Q: What does r2SCAN+rVV10 give for HBr on unpassivated RuO₂(110) (coverage 0.85 per nm², reacted: split into Br (on Ru) and H (on O), 1 Br-H bond opened) (remark: the slab's magnetism is unchecked; the slab's magnetism is probably much exaggerated)?
A: The shortest Br-Ru bond length between adsorbate and surface is 2.47 Å, the shortest H-O bond length between adsorbate and surface is 0.98 Å and the O-H(surf)···Br hydrogen bond length (shortest, H···Br) is 2.39 Å.